DFT results

Ni8AgCu4Sn3 [Pmmm], Cd substituting for Sn (site 1 of 2), 1 in 6 / r²SCAN+rVV10 / substitutional energy: 0.9 eV
AuSn3Sb2 [#139], In atom occupying a Sn lattice site (In_Sn) (next to 4 Au and 2 Sb), 1 in 15 / optB88-vdW (remark: doubtful: it includes the strain energy of another functional's geometry) / substitutional energy: 0.0 eV